First-principles data

Sr2CaPd2 [Immm] by r²SCAN => bulk modulus B 33 GPa
Co2IrAl3 [P4/mmm] by r²SCAN => bulk modulus B 205 GPa
Lu2Ni2Al [Immm] by r²SCAN => bulk modulus B 107 GPa
DyNiSn [Pnma] by r²SCAN => bulk modulus B 99 GPa
CaFeIrP2 [I-4m2] by r²SCAN => bulk modulus B 84 GPa
Ca3Ir [Cmcm] by r2SCAN+rVV10 => bulk modulus B 31 GPa
AgNi(SO4)F [P-1] by r2SCAN+U => bulk modulus B 64 GPa
CaPbF6 [Fm-3m] by r²SCAN => bulk modulus B 57 GPa